We ran PBE0 on substitutional titanium on the aluminum site adjacent to substitutional yttrium on the aluminum site in sapphire (Al₂O₃) and found that its E(1+/2+) - E_VBM is 0.51 eV, its E(0/1+) - E_VBM is 4.56 eV, its E(1-/0) - E_VBM is 6.42 eV and its E(2-/1-) - E_VBM is 8.38 eV.
When a hafnium–oxygen divacancy in ferroelectric orthorhombic HfO₂ is calculated with PBE0 (remark: the host may rearrange around v_Hf–v_O(+1); the host may rearrange around v_Hf–v_O(0)), the E(0/1+) - E_VBM is 1.82 eV.
We ran hybrid DFT (HSE06) on the (1110) tetragonal ordered Hg₀.₄Cd₀.₆Se₀.₂S₀.₈ surface [I4̄m2, no. 119] (Hg₂Cd₃SeS₄ termination above Hg₂Cd₃SeS₄, from the bulk band edges) and found that its ionisation energy is 6.13 eV.
When the (0001) 2H-CaGe₂ surface (half a plane of Ca termination above Ge) is calculated with DFT (r2SCAN), the surface energy averaged over both terminations is 1.03 J/m2 and the tensile surface stress averaged over both faces and all in-plane directions is 0.2 N/m.
When a barium-site vacancy in tetragonal BaMgBiF [P4/nmm, no. 129] is calculated with r2SCAN+rVV10 with HSE06 band edges (remark: further charges may be stable), the E(1-/0) - E_VBM is 0.05 eV, the E_CBM - E(1-/0) is 1.45 eV, the E(2-/1-) - E_VBM is 0.19 eV and the E_CBM - E(2-/1-) is 1.31 eV.
When N on O's site in Th2O(PO4)2 [Cmce] (site 16g at 0.17 0.18 0.42, in the growth that favours it most) is calculated with r2SCAN with HSE06 band edges, the ΔE_f(q = +3) with the Fermi energy at the VBM is -1.50 eV, the ΔE_f(q = +2) with the Fermi energy at the VBM is -1.02 eV, the ΔE_f(q = 0) with the Fermi energy at the VBM is 2.43 eV and the ΔE_f(q = -1) with the Fermi energy at the VBM is 4.92 eV.
We ran DFT (r2SCAN) on a neutral N vacancy in Mg2CrTaN4 [P2/m] (site 2m at 0.25 0 0.73, N-rich) and found that its E_f is 2.73 eV.
When the (010) monoclinic Ca₃CuIrO₆ surface [C2/c, no. 15] (Ca₂O₂ termination above Ca, from the bulk band edges) is calculated with hybrid DFT (HSE06), the ionisation energy is 3.84 eV.
When the (110) triclinic Tl₄Nb₂S₁₁ surface [P1̄, no. 2] (TlS₃ termination above Tl) is calculated with r2SCAN+rVV10, the surface energy is 0.21 J/m2.
We ran DFT (r2SCAN) on the (111) L21 Cu₂MnAl surface (Mn termination above Cu) and found that its electron work function is 3.52 eV.
We ran r2SCAN+rVV10 on a neutral selenium-site vacancy in monoclinic ordered Mg₀.₅Zn₀.₅Se [Cm, no. 8] (lattice site 2a (0.93 0 0.32), μ_Se at the Se-rich limit) and found that its formation energy before relaxation is 4.72 eV and its change in net magnetisation is 0.0 μ_B.
When substitutional germanium on the arsenic site in rhombohedral Ti₂Ru₃As₂ [R3m, no. 160] (3a (0, 0, 0.25)) is calculated with r2SCAN with HSE06 band edges, the E(1-/0) - E_VBM is 0.00 eV and the E_CBM - E(1-/0) is 0.89 eV.
When paired Al-on-In and In-on-Al antisites in tetragonal ordered CuIn₀.₅Al₀.₅Te₂ [I4̄2m, no. 121] (charge: 0) is calculated with r2SCAN+rVV10, the formation energy of a close antisite pair is 0.11 eV.
When Cl on O's site in Li4UO5 [I4/m] (site 8h at 0.09 0.71 0) is calculated with hybrid DFT (HSE06), the E(0/1+) - E_VBM is 2.49 eV and the E_CBM - E(0/1+) is 1.55 eV.
When the (0001) surface of La2Ga2Te [R-3m] (ending in half a plane of Te over La) is calculated with r2SCAN+rVV10, the half the trace of the surface stress tensor (tensile positive) is 0.3 N/m.
When the (101̄0) hexagonal TaMnGe surface [P6̄2m, no. 189] (half a plane of Mn termination above TaMnGe and, on the other side, half a plane of Mn termination above Ge) is calculated with DFT (r2SCAN), the surface energy averaged over both terminations is 2.20 J/m2 and the tensile surface stress averaged over both faces and all in-plane directions is 1.9 N/m.